DFT results

La$_{7}$Rh$_{3}$ in P6$_{3}$mc by r2SCAN meta-GGA → CIELAB lightness L* 81, a* (CIELAB colour) 0.00, CIELAB b* 6, C*$_{ab}$ 6
Ca$_{2}$CuZn$_{3}$Ga$_{4}$ in P-4m2 by r2SCAN meta-GGA → mean net atomic charge of Ca from Bader analysis 1.40 e, mean net atomic charge of Cu from Bader analysis -0.39 e, mean net atomic charge of Zn from Bader analysis -0.34 e, mean net atomic charge of Ga from Bader analysis -0.35 e
GdRu$_{2}$Si$_{2}$ in I4/mmm by r2SCAN meta-GGA → formation energy from the elements -0.94 eV per atom
BaAg$_{2}$Sn in R-3m by HSE06 hybrid DFT → computed VBM–CBM gap 0.00 eV
CsSnI$_{2}$Br perovskite in P4/mmm by r2SCAN+rVV10 → volume per atom 43.9 Å^3/atom
Sc$_{3}$SeI$_{4}$Cl$_{3}$ in P3m1 by r2SCAN+rVV10 → V$_{zz}$(Cl) -6.84 ×10²¹ V/m², EFG asymmetry (Cl) 0.37, absolute value of eQV_zz/h at the chlorine nucleus 13.5 MHz, highest NQR transition frequency for Cl 6.90 MHz
Cs$_{2}$Sc$_{2}$NpTe$_{6}$ in C2/m by r2SCAN+rVV10 → maximum local spin magnetic moment μ$_{spin}$ within a sphere 3.28 μ_B
Mn$_{2}$GaC MAX phase by r2SCAN meta-GGA → ρλ along the worst axis 25.5 ×10⁻¹⁶ Ω m²
In$_{4}$SeS$_{3}$ in Pmn2$_{1}$ by HSE06 hybrid DFT → computed VBM–CBM gap 1.49 eV
C$_{6}$H$_{8}$FeN$_{8}$O$_{2}$S$_{2}$ in C2/c by r2SCAN+rVV10 → V$_{zz}$(Fe) 20.5 ×10²¹ V/m², EFG asymmetry (Fe) 0.37, V$_{zz}$(O) -15.1 ×10²¹ V/m², EFG asymmetry (O) 0.66, absolute value of eQV_zz/h at the oxygen nucleus 9.37 MHz, highest NQR transition frequency for O 2.62 MHz
RhZnSn in P4/nmm by r2SCAN meta-GGA (remark: metallic, and in good metals electrons carry most of the heat) → B/G 3.67, longitudinal speed of sound 4.42 km s⁻¹, transverse sound velocity 1.98 km s⁻¹, average acoustic velocity 2.23 km s⁻¹, Θ$_{D}$ 259 K, lower limit of lattice thermal conductivity 0.71 W/m-K
SrSc4Mg5 in P4/mmm by r2SCAN meta-GGA → Sr 4d PDOS at E$_{F}$ (states/eV/Sr atom) 1.11, Sc 3d PDOS at E$_{F}$ (states/eV/Sc atom) 1.30
Cu7Sn in Fm-3m by r2SCAN meta-GGA → ratio of absorption cross-section to particle volume for a small sphere suspended in water at wavelengths of 400 to 700 nm 22 μm²/μm³, ratio of absorption cross-section to particle volume for a small sphere suspended in water at wavelengths of 700 to 1350 nm 2.0 μm²/μm³
LaNiO3 in Pnma by r2SCAN+U → ρλ along the worst axis 38.6 ×10⁻¹⁶ Ω m², spin polarisation of the current 100 %
BiFr2I6Na in Fm-3m by r2SCAN+rVV10 → shortest Bi–I distance 3.05 Å, shortest Na–I distance 3.07 Å, shortest Fr–I distance 4.32 Å
ZrCrAs$_{2}$ in P-3m1 by r2SCAN meta-GGA → position of the reflectivity dip 570 nm, reflectivity at the bottom of the spectral dip 39 %
Ag$_{6}$(BO$_{4}$)(SO$_{4}$) in I4$_{1}$/amd by r2SCAN meta-GGA → volume per atom 12.6 Å^3/atom
CrThO$_{4}$(IO$_{3}$)$_{2}$ in P2$_{1}$2$_{1}$2$_{1}$ by r2SCAN meta-GGA → effective mass of electrons along the crystallographic b axis 5.9 mₑ, effective mass of electrons along the crystallographic a axis 28 mₑ, electron effective mass along the c axis 35 mₑ
L12 Pd3Sn in Pm-3m by r2SCAN meta-GGA → bare conduction-electron plasma energy E$_{p}$ 2.17 eV, lowest plasmon energy ħω_pl 21.37 eV, plasmonic quality factor −ε$_{1}$/ε$_{2}$ at 633 nm 0.37, solar absorptivity of the opaque material 34 %, daylight transmittance of a 10 nm film 16 %, mean imaginary dielectric constant ε₂ due to interband transitions at wavelengths of 800 to 2500 nm 49
Hf4IrPd in P4/mcc by r2SCAN meta-GGA → reflectivity for light of wavelength 450 nm 51 %, reflectivity for light of wavelength 550 nm 53 %, reflectivity for light of wavelength 633 nm 58 %, reflectivity for light of wavelength 650 nm 58 %
Y$_{6}$Ag$_{5}$ in Immm by r2SCAN meta-GGA → ħω_p 3.14 eV, rms Fermi velocity ⟨v_F²⟩^(1/2) 3.70 ×10⁵ m/s, λ × ρ$_{0}$ 19.6 ×10⁻¹⁶ Ω m², minimum plasma frequency 2.33 eV, largest principal plasma frequency 3.66 eV, ρλ product along the best axis 14.9 ×10⁻¹⁶ Ω m²
Fe$_{3}$Zn$_{4}$ in P6$_{3}$/m by r2SCAN meta-GGA → ⟨V$_{Bader}$⟩(Fe) 12.3 Å³, ⟨V$_{Bader}$⟩(Zn) 13.4 Å³
MnAu$_{2}$Zn in P4/mmm by r2SCAN meta-GGA → density of states at the Fermi level 0.29 per eV per atom
NiPd4Pt2 in Cmmm by r2SCAN meta-GGA → imaginary part of the interband dielectric function at 0.5 eV 149, imaginary part of the interband dielectric function at 0.75 eV 89, imaginary part of the interband dielectric function at 1 eV 57, imaginary part of the interband dielectric function at 1.25 eV 38, imaginary part of the interband dielectric function at 1.5 eV 30, imaginary part of the interband dielectric function at 2 eV 19
monazite-type LaVO$_{4}$ by r2SCAN meta-GGA → C44 40.4 GPa, C55 27.5 GPa, C66 34.9 GPa, C15 1.6 GPa, C25 -10.6 GPa, C35 -0.2 GPa
BaMnPtO$_{6}$ in P312 by r2SCAN meta-GGA → E(VB) − E(VB−1) in the spin channel of the valence-band maximum 0.06 eV
MgFeTeO$_{6}$ in P312 by r2SCAN+U → magnetic moment per atom 0.00 μ_B/atom
Sr2RhO4 in I4/mmm by r2SCAN meta-GGA → imaginary part of the interband dielectric function at 3 eV 2.6, imaginary part of the interband dielectric function at 5 eV 4.8
LaPt2GeSb in P21/m by HSE06 hybrid DFT → computed energy gap including spin-orbit interaction 0.00 eV
RbTlTcBr$_{6}$ in C2/c by r2SCAN+rVV10 → density of states effective mass for electrons 11 mₑ, effective conduction band density of states (300 K) 8.7e+20 per cm³, CB1–CB2 separation within the CBM spin channel 0.00 eV, m$_{h}$ 11 mₑ, density-of-states mass m$_{d}$* for holes 8.3 mₑ, effective density of states in the valence band at 300 K 6e+20 per cm³
SrCu2GeS4 in C2 by r2SCAN meta-GGA → C44 21.2 GPa, C55 11.4 GPa, C66 33.2 GPa, C15 -0.5 GPa, C25 -2.7 GPa, C35 2.3 GPa
Ba$_{2}$HfS$_{4}$ in Pnma by r2SCAN+rVV10 → density of states effective mass for electrons 0.55 mₑ, effective conduction band density of states (300 K) 1e+19 per cm³, E$_{CB2}$ − E$_{CB1}$ 0.40 eV, m$_{h}$ 1.3 mₑ, density-of-states mass m$_{d}$* for holes 2.0 mₑ, effective density of states in the valence band at 300 K 6.8e+19 per cm³